Simulation summary

| crystal | system | theory | remark | stable charge with the Fermi level at the VBM of amorphous La2O3 [e] | stable charge with the Fermi level at the CBM of amorphous La2O3 [e] |
|---|---|---|---|---|---|
| O vacancy with added F near the amorphous La2O3/amorphous SiO2 interface | 1.8 Å into the amorphous La2O3 from interface 1 | TASK | one site in one model; shallow levels aren't counted; includes a wider rearrangement of the stack | 3 | -1 |